An O atom (bonded to 1 In, 2 Ga and 1 Zn; 2.89 Å from the defect) at an O vacancy (charge +2; the missing O was bonded to 1 In, 1 Ga and 1 Zn; nearest metals In at 1.9 Å, Zn at 2.0 Å, Ga at 2.5 Å, Ga at 3.1 Å and Ga at 3.3 Å) in melt-quenched amorphous InGaZnO₄ (quench rate 270 K/ps) was studied in r2SCAN meta-GGA (remark: such values missed their lab check; a learned potential made the glass), where its quadrupole coupling C_Q of ¹⁷O equals 1.47 MHz and its field-gradient asymmetry η equals 0.56.